formula, space group, theory, result
LaMgCu2Zn2, P-3m1, r²SCAN, density of states at the Fermi level 0.65 per eV per atom
Ti4Co3Cu, "Pmmm, no. 47", r²SCAN, "free-carrier plasma energy without interband screening 4.05 eV; minimum principal-axis bare plasma energy ħω_p,min 3.87 eV; lowest-energy plasmon 15.59 eV; opaque-surface solar absorptance α_sol 48 %; luminous transmittance T_lum for a 10 nm thin film 25 %; bandwidth of hyperbolic dispersion 0.00 eV"
YCo2Zn5, "Immm, no. 71", r²SCAN, bandwidth of hyperbolic dispersion 0.00 eV; average interband ε₂ between 800 and 2500 nm 53
LaPdCuSn2, "P4/nmm, no. 129", r²SCAN, calculated band gap 0.00 eV